Calculated properties

| Compound | Space group | Functional | Remark | Result |
|---|---|---|---|---|
| orthorhombic ReS8TiV2 | #25 | rVV10 | - | theoretical electronic band gap 0.0 eV |
| trigonal Hg3Pb2S6Zn | #156 | PET-OMat-S (machine-learned potential) | without LO-TO splitting | ω_max(Γ) 274 cm⁻¹ |